DFT results

| Formula | Functional | Remark | Segregation energy relative to the same defect in bulk WSi2 (negative = favourable) [eV] |
|---|---|---|---|
| diffusion of the pair of substitutional S and a vacancy on Si sites along the (211) twin boundary in C11b WSi2 | RPBE | not checked against measurements | -1.45 |